First-principles data

β-Si3N4, point defect Fe_Si, charge -1, spin 5/2, about Cs symmetry, nucleus: N with 2 Si at 1.68 Å and 1 Fe at 1.89 Å, 1.89 Å from the atom with the most spin, mean of 2 alike / r2SCAN on HSE06 geometries / quadrupolar coupling constant C_Q for nitrogen-14: -1.13 MHz / N↑ − N↓ in the atom's Voronoi cell: 0.184 electrons